Computed values

When the gas-phase dissociative ionization e⁻ + HCOOMe → O2CH + CH3⁺ + 2 e⁻ (parent molecule: methyl formate) is calculated with CCSD(T)//ωB97X-D3(BJ), the E<sub>th</sub> (thermochemical, 0 K) is 13.70 eV.